Calculated properties

(110)-oriented SnIrSb surface (#216) by r2SCAN → specific surface energy 0.70 J m-2
(111)-oriented Ge5S6 surface (#216) by r2SCAN (remark: may be polar) → specific surface energy 0.46 J m-2
(112)-oriented SnCa2Te3 surface (#139) by r2SCAN → specific surface energy 0.38 J m-2
AgCu4I5 (I-4), (211) surface by r2SCAN → specific surface energy 0.16 J m-2
(100)-oriented Sc15GdBa16O40 surface (#1) by r2SCAN → specific surface energy 0.83 J m-2
(131)-oriented Hf3Sc2N6 surface (#12) by r2SCAN → specific surface energy 1.34 J m-2
(100)-oriented MgLi8 surface (#139) by r2SCAN → specific surface energy 0.46 J m-2
(21-30)-oriented Al3ReLu2 surface (#194) by r2SCAN → specific surface energy 1.62 J m-2